First-principles data

Q: What does RPA@r2SCAN give for MgTi$_{2}$B$_{6}$ [P6/mmm, #191]?
A: The energy of formation is -0.71 eV per atom.

Task: estimate the MS-PBEl result for Zr2RuPt3Si4 [P-4m2] (at 20 GPa).
Answer: volume 14.6 Å³ per atom

Q: What does PBEsol give for MgBeSe$_{2}$ [P3m1, #156]?
A: The lowest optical phonon at the zone centre (negative if imaginary) is 66.87 cm⁻¹, the mean electronic relative permittivity is 5.529, the long-wavelength refractive index (mean over directions) is 2.351 and the birefringence (extraordinary less ordinary index) is 0.019.

Task: estimate the HLE16 result for beta-Li$_{3}$N.
Answer: hole mass (harmonic mean over directions) 1.269 m_e

Task: estimate the PBEsol result for Zr$_{2}$Ti$_{2}$CN$_{3}$ [R3m, #160] (-1.2% strain applied along the [0001] axis).
Answer: volume 10.7 Å³ per atom

Q: What does SevenNet-l3i5 (machine-learned potential) give for CrMoCN [P3m1, #156] (biaxially strained by +1% in the (0001) plane)?
A: The energy relative to the unstrained cell is 3.662 meV/atom and the mean in-plane stress, positive in tension is 5.929 GPa.

Task: estimate the PBE0 result for AgI6Ta [C2/m] (constrained to the NaTaI6 lattice).
Answer: computed smallest direct gap 1.734 eV

Task: estimate the PET-OMat-S (machine-learned potential) result for Fe5Ge [P-3m1].
Answer: energy of formation -0.07 eV per atom

Task: estimate the PBEsol result for TiAg6Al [Pmm2].
Answer: density of states within about 0.2 eV of the Fermi level 0.488 states/eV per atom, spin polarisation near the Fermi level 9.19 % and largest spin moment on one atom 0.347 μB

Task: estimate the MACE-MPA-0 (machine-learned potential) result for ZnAlNO [Pmc2$_{1}$, #26].
Answer: volume 11.3 Å³ per atom

Task: estimate the r2SCAN result for Sc$_{3}$Sn$_{3}$Si$_{2}$ [P-62m, #189] (applied [1-100]–[11-20] shear of +1.8%).
Answer: mean distance to the nearest neighbour 2.770 Å, shortest distance from Sc to its first shell of neighbours 2.886 Å and longest distance from Sc to its first shell of neighbours 3.182 Å

Q: What does PBEsol give for In$_{2}$Ga$_{4}$AlP$_{7}$ [R3m, #160] (under 4.5 GPa pressure)?
A: The computed smallest direct gap is 1.243 eV.